Calculated properties

Task: estimate the HSEsol result for Ba8Bi8AuCl39 (#3).
Answer: net moment 0.00 μB per atom

Task: estimate the r²SCAN+rVV10 result for La3Bi5O8I4Cl4 (#99).
Answer: net moment 0.00 μB per atom

Task: estimate the PBEsol result for TiSn4O6 (#114).
Answer: net moment 0.00 μB per atom

Q: What does r²SCAN+U give for Cs7Fe8Ge15O44(AsO4) (#1)?
A: The net moment is 0.00 μB per atom.

Task: estimate the r²SCAN+rVV10 result for Mo3Ir3Pt (#176).
Answer: net moment 0.00 μB per atom

Q: What does r2SCAN give for ScTi2Ru3 (#65)?
A: The net moment is 0.00 μB per atom.

Task: estimate the r2SCAN result for Ni6ScO8 (#225).
Answer: net moment 0.07 μB per atom

Q: What does r²SCAN+rVV10 give for LaI2Cl (P21/m)?
A: The net moment is 0.00 μB per atom.